Calculated properties

Crystal  Space group  Case  Theory  non-dissociative H₂O adsorption energy with the r2SCAN functional [eV]
Nb₂Fe₃Co  P6₃/mmc, No. 194  (101̄0) facet  DFT (r2SCAN)  -0.84
Mg₂Hg₇  P3̄m1, No. 164  (101̄1) facet  DFT (r2SCAN)  -0.72
Ta5GeSi2  I4/mcm  (213) surface  DFT (r2SCAN)  -1.25
Hf5NiSn3  P63/mcm  (10-10) surface  DFT (r2SCAN)  -0.94
HfNb₆Mo₂  C2/m, No. 12  (010) facet  DFT (r2SCAN)  -0.88
Hf3SiC  Cmcm  (130) surface  DFT (r2SCAN)  -1.03
Y5AsTe4  I4/mmm  (001) surface  DFT (r2SCAN)  -0.63
Hf₄GaC₂  Cmcm, No. 63  (130) facet  DFT (r2SCAN)  -1.03
Ni2PtGa  P4/mmm  (111) surface  DFT (r2SCAN)  -0.40
hexagonal Mn₃Ga  -  (101̄0) facet  DFT (r2SCAN)  -0.60
Sr₃GaGe₃  C2/m, No. 12  (201̄) facet  DFT (r2SCAN)  -0.80
ScHf₂N₃  P3̄m1, No. 164  (101̄2) facet  DFT (r2SCAN)  -0.69
Mn9Ga7  P4mm  (101) surface  DFT (r2SCAN)  -0.52
Zr₄Cu₃  I4/mmm, No. 139  (001) facet  DFT (r2SCAN)  -0.41
Hf₄C₃  R3̄m, No. 166  (0001) facet  DFT (r2SCAN)  -0.84
CeSn3  Pm-3m  (111) surface  DFT (r2SCAN)  -0.86
TaNb₃C₄  Cmmm, No. 65  (201) facet  DFT (r2SCAN)  -0.61
CuSn₂Sb₃  R3m, No. 160  (201) facet  DFT (r2SCAN)  -0.25
PdTl₂As  R3m, No. 160  (0001) facet  DFT (r2SCAN)  -0.12
HfPd₅Si  P4/mmm, No. 123  (001) facet  DFT (r2SCAN)  -0.28
B2 TiCo  Pm-3m  (110) surface  DFT (r2SCAN)  -0.87
BiThTe  P4/nmm, No. 129  (001) facet  DFT (r2SCAN)  -0.84
Ti2CuSb3  P-4m2  (001) surface  DFT (r2SCAN)  -0.27
BiCu₂O₄  I4₁/a, No. 88  (110) facet  DFT (r2SCAN)  -0.91
Li₆Cu₇  R3̄m, No. 166  (0001) facet  DFT (r2SCAN)  -0.91
Na₃InBi₂  P2₁/c, No. 14  (211̄) facet  DFT (r2SCAN)  -0.81
NiAuIn  P6₃/mmc, No. 194  (101̄2) facet  DFT (r2SCAN)  -0.52
Co₁₉Si₈B₄  C2, No. 5  (110) facet  DFT (r2SCAN)  -0.63
Tb2Cd7  P-3m1  (11-20) surface  DFT (r2SCAN)  -1.07
IrGe₂  Fm3̄m, No. 225  (111) facet  DFT (r2SCAN)  -0.16
C14 HfAl2  P63/mmc  (0001) surface  DFT (r2SCAN)  -1.10
HfZr₂C₃  P3̄m1, No. 164  (101̄2) facet  DFT (r2SCAN)  -0.70